Calculated properties

We ran EAM (force field) on Fe1 Ni2 Pt1 in Pmm2 and found that its Hill shear modulus is 51.18 GPa, its aggregate Young's modulus Y (VRH) is 141.3 GPa, its polycrystalline Poisson's ratio ν (Hill average) is 0.381, its longitudinal acoustic velocity (polycrystalline average) is 4.448 km s⁻¹, its transverse sound velocity vt of the polycrystalline aggregate is 1.953 km s⁻¹ and its Debye characteristic temperature from elastic data is 291.7 K.